When CuNiV4O12 (P-1) is calculated with r2SCAN+U, the density is 4.31 g/cm³ and the energy above competing phases is 9 meV/atom. When SrGa2B2O7 (Cmcm) is calculated with r2SCAN, the density is 4.29 g/cm³, the energy above competing phases is 5 meV/atom and the cohesive energy is 5.88 eV/atom. We ran r2SCAN on Zr4GeSb3 (Pm-3m) and found that its density is 6.97 g/cm³, its energy above competing phases is 145 meV/atom, its cohesive energy is 4.97 eV/atom and its states at Fermi level is 0.58 per eV per atom. We ran optB86b-vdW on Cu2HgSnSeS3 (Cm) and found that its density is 5.78 g/cm³ and its energy above competing phases is 36 meV/atom. We ran r2SCAN on Mn6Ni16As7 (Fm-3m) and found that its density is 8.33 g/cm³, its energy above competing phases is 4 meV/atom, its cohesive energy is 4.23 eV/atom and its states at Fermi level is 0.42 per eV per atom. When As (Im-3m) is calculated with r2SCAN, the density is 6.62 g/cm³, the energy above competing phases is 619 meV/atom, the cohesive energy is 2.24 eV/atom and the states at Fermi level is 0.52 per eV per atom. Experimentally, As (R-3m) has a cohesive energy of 290 kJ/mol (standard atomization enthalpy). Experimentally, As (grey, trigonal, R-3m) has a density of 5.73 g/cm³ (298 K). When olivine-type Mg2GeSe4 is calculated with r2SCAN+rVV10, the density is 4.38 g/cm³, the energy above competing phases is -21 meV/atom and the cohesive energy is 3.63 eV/atom. We ran r2SCAN on Ca4Cu (C2/m) and found that its density is 2.08 g/cm³, its energy above competing phases is 0 meV/atom, its cohesive energy is 2.50 eV/atom and its states at Fermi level is 0.97 per eV per atom. When Li5BiS4 (P2/m) is calculated with r2SCAN+D4, the density is 3.45 g/cm³ and the energy above competing phases is 30 meV/atom. We ran PBEsol on TbCuAs2 (P4/nmm) and found that its density is 8.53 g/cm³, its energy above competing phases is -50 meV/atom and its states at Fermi level is 0.22 per eV per atom. We ran r2SCAN+rVV10 on wurtz-stannite Cu2MgSiSe4 and found that its density is 4.74 g/cm³, its energy above competing phases is 22 meV/atom and its cohesive energy is 3.84 eV/atom. Experimentally, it has a density of 4.676 g/cm³ (orthorhombic, single crystal, calculated from X-ray cell). We ran r2SCAN on La2PdAl4Ge2 (I4/mmm) and found that its density is 5.60 g/cm³, its energy above competing phases is 37 meV/atom, its cohesive energy is 4.52 eV/atom and its states at Fermi level is 0.46 per eV per atom. We ran r2SCAN+rVV10 on Nb5Ge3 (P63/mcm) and found that its density is 8.44 g/cm³, its energy above competing phases is 79 meV/atom, its cohesive energy is 6.26 eV/atom and its states at Fermi level is 0.54 per eV per atom. In experiments on Nb5Ge3 (W5Si3 type, I4/mcm), the density is 8.55 g/cm³ (X-ray density). We ran r2SCAN on Zr6AlC4 (Cmcm) and found that its density is 6.10 g/cm³, its energy above competing phases is 25 meV/atom and its cohesive energy is 7.05 eV/atom. We ran r2SCAN on Ru2Ge3 (P-4c2) and found that its density is 9.14 g/cm³, its energy above competing phases is 6 meV/atom and its cohesive energy is 5.17 eV/atom. Experiment gives Ru2Ge3 (orthorhombic, Pbcn) a density of 9.23 g/cm³. When K2MnV4O12 (P21/c) is calculated with r2SCAN+U, the density is 2.87 g/cm³ and the energy above competing phases is -8 meV/atom. Experiment gives K2MnV4O12 (P21/c) a density of 2.85 g/cm³ (ronneburgite, single crystal, calculated from X-ray cell). We ran r2SCAN on K2S3 (Cmc21) and found that its density is 2.13 g/cm³, its energy above competing phases is -23 meV/atom and its cohesive energy is 3.06 eV/atom. Measurements on K2S3 (Cmc21) find a density of 2.102 g/cm³. We ran r2SCAN on Np2C3 (I-43d) and found that its density is 12.14 g/cm³, its energy above competing phases is -39 meV/atom, its cohesive energy is 6.62 eV/atom and its states at Fermi level is 0.42 per eV per atom. Measurements on it find a density of 12.785 g/cm³ (X-ray). When CoPO4 (Cc) is calculated with r2SCAN+U, the density is 2.75 g/cm³ and the energy above competing phases is 68 meV/atom. When Sc5Se6 (C2/m) is calculated with r2SCAN, the density is 4.84 g/cm³, the energy above competing phases is -23 meV/atom, the cohesive energy is 5.15 eV/atom and the states at Fermi level is 0.48 per eV per atom. We ran r2SCAN+U on NiAlTeO6 (P42nm) and found that its density is 5.75 g/cm³. We ran r2SCAN on Cd3Te2S (P3m1) and found that its density is 5.44 g/cm³, its energy above competing phases is 46 meV/atom and its cohesive energy is 2.39 eV/atom. We ran r2SCAN on CuCo4InS8 (F-43m) and found that its density is 4.91 g/cm³, its energy above competing phases is 18 meV/atom and its cohesive energy is 4.04 eV/atom. We ran r2SCAN+rVV10 on Sn4As3 (R3m) and found that its density is 6.50 g/cm³, its energy above competing phases is 76 meV/atom, its cohesive energy is 3.30 eV/atom and its states at Fermi level is 0.32 per eV per atom.